{"formula": "ordered AlSe0.5S0.5", "case": "isolated sheet", "xc": "PBEsol", "remark": "doubtful", "effective mass of electrons [m_e]": 0.51}